compound & space group & theory & remark & result \\
\hline
LaYCu$_2$Al$_6$ & Amm2 & r²SCAN+SOC & - & calculated band gap 0.00 eV \\
InAlSe$_3$ & Cc & vdW-DF2 & - & volume 30.6 Å³ per atom \\
ZnPtAs & F-43m & AM05 & without LO-TO splitting & highest zone-center phonon frequency 165 cm⁻¹ \\
AlGaB2Sb3As & Pm & DFT (r2SCAN) & - & calculated band gap 0.22 eV \\